Calculated properties

Formula, System, Functional, Remark, Result
"amorphous Al2O3 with 7.2 OH per nm², carrying the product of Mo(cht)(CO)3 → Mo(cht)(CO)2* + CO", "reaction Mo(cht)(CO)2* + H2 → Mo(cht)(CO)(H2)* + CO, surface cell area 1.11 nm²", r²SCAN+rVV10, one patch of a glass that a learned potential made; the slab has a lower form, dTS(Mo–H) of the bond formed in the reaction 2.52 angstrom; dTS(Mo–C) of the bond cleaved in the reaction 3.14 angstrom; minimum possible magnitude of the transition state's imaginary frequency 201 cm⁻¹
α-cristobalite SiO2(101) with 4.9 single silanols per nm², "reaction O-MoCl4* + Si2H6 → O-MoHCl3* + SiH2(SiH3)Cl (ligand swap with a co-reactant; following O-H* + MoCl5 → O-MoCl4* + HCl; the grafted Mo is bonded to one O of the surface), 1.63 nm² cell", r²SCAN+rVV10, -, transition-state interatomic distance of the Mo–H bond made in the reaction 1.78 angstrom; transition-state interatomic distance of the Si–Cl bond made in the reaction 2.44 angstrom; d(H–Si) at the TS (bond cleaved) 1.67 angstrom; d(Mo–Cl) at the TS (bond cleaved) 2.54 angstrom; lower-bound estimate of the transition structure's imaginary frequency 137 cm⁻¹
clean (111) surface of copper, "reaction MoCp2H2 → MoH(C5H5)2* + H* (MoCp2H2 = bis(cyclopentadienyl)dihydridomolybdenum), surface cell area 0.88 nm²", r²SCAN+rVV10, -, dTS(Mo–H) of the bond cleaved in the reaction 2.65 angstrom; minimum possible magnitude of the transition state's imaginary frequency 455 cm⁻¹; zero-point vibrational energy (ZPVE) correction to the transition-state energy vs separated reactants -0.13 eV
clean (110) surface of tungsten, "reaction MoCp2H2 → MoH(C5H5)2* + H* (MoCp2H2 = bis(cyclopentadienyl)dihydridomolybdenum), surface cell area 1.13 nm²", r²SCAN+rVV10, -, dTS(Mo–H) of the bond cleaved in the reaction 2.65 angstrom; minimum possible magnitude of the transition state's imaginary frequency 565 cm⁻¹; zero-point vibrational energy (ZPVE) correction to the transition-state energy vs separated reactants -0.23 eV
"TiN(111), with a full layer of O in the places of the next N, and H on one O in three, carrying the product of Mo(CO)6 → Mo(CO)5* + CO", "reaction Mo(CO)5* + H2 → Mo(CO)5(H2) (which leaves the surface), surface cell area 0.93 nm²", r²SCAN+rVV10, the precursor's own reaction is doubtful, dTS(Mo–H) of the bond formed in the reaction 2.75 angstrom; dTS(Mo–O) of the bond cleaved in the reaction 3.54 angstrom; minimum possible magnitude of the transition state's imaginary frequency 186 cm⁻¹; zero-point vibrational energy (ZPVE) correction to the transition-state energy vs separated reactants 0.09 eV
"amorphous Si3N4 (4.3 NH2/nm², 4.3 NH/nm²) after the reaction Mo(cht)(CO)3 → Mo(cht)(CO)2* + CO", "reaction Mo(cht)(CO)2* + H2 → Mo(cht)(CO)(H2)* + CO, surface cell area 1.16 nm²", r²SCAN+rVV10, one patch of a glass that a learned potential made; the slab has a lower form, dTS(Mo–H) of the bond formed in the reaction 2.11 angstrom; dTS(Mo–C) of the bond cleaved in the reaction 2.58 angstrom; minimum possible magnitude of the transition state's imaginary frequency 291 cm⁻¹